At the TASK on r2SCAN geometries level, Ga-substituted ZnTe (F-43m, 1.56% Ga occupancy on the Zn site, 2.8×10²⁰ cm⁻³) (neutral dopants in a periodic supercell, lattice constants fixed at the undoped r2SCAN+rVV10 values, without SOC) (remark: not checked against measurements) shows a computed average majority-spin Ga s-level energy in the gap above the valence-band edge of 1.81 eV, a computed minimum energy of the majority-spin Ga s impurity band in the band gap, measured from the valence-band edge of 1.61 eV, a computed top of the majority-spin Ga s level in the gap above the valence band edge of 1.86 eV, a fractional occupation of the majority-spin Ga s level within the gap of 100 % and a share on Ga of the majority-spin Ga s level in the gap of 31 %.